Computed values

With DFT-PBEsol, we obtain for the band of the Mo-N stretch of NH2 bonded to Mo (mixed with the motion of the slab's own bonds; one mode per cell) at the reacting site after the step O-MoOCl3* + NH3 → O-MoOCl2(NH2)* + HCl (earlier: MoOCl4 binds at O-H and loses Cl as HCl) on Q³ α-cristobalite SiO$_{2}$(101) surface (4.9 SiOH nm⁻²) (1.6 nm² cell) (remark: such values missed their lab check in r2SCAN+rVV10; the product may have lower forms; less sure, as it couples to atoms that were held) a band position (harmonic approximation) of 719 cm^-1. With r²SCAN+rVV10, we obtain for the band of the skeletal bend at CH bonded to two C and Ir (mixed with the Ir-C stretch of CH bonded to two C and Ir; the 2nd highest in wavenumber of 4 such; one mode per cell) at the reacting site after the step RuCp2 → Ru(C5H5)* + C5H5* on Ir(111) with no preadsorbed species (1.0 nm² cell) (remark: such values missed their lab check in r2SCAN+rVV10; the product may have lower forms) a band position (harmonic approximation) of 646 cm^-1 and a harmonic frequency with H replaced by D of 546 cm^-1.